First-principles data

compound & case & theory & remark & isotropic ²⁷Al HFCC [MHz] & ²⁷Al dipolar hyperfine coupling b (A$_∥$ = a$_{iso}$ + 2b) [MHz] \\
\hline
aluminum nitride (AlN) & chromium-for-aluminum substitution (CrAl), charge +2, spin 1/2, about Cs symmetry, nucleus: Al with 4 N at 1.87 to 1.97 Å, 3.12 Å from the atom with the most spin, mean of 2 alike & PBEsol on HSE06 geometries & the isotropic part lacks core polarization & 11.3 & 1.64 \\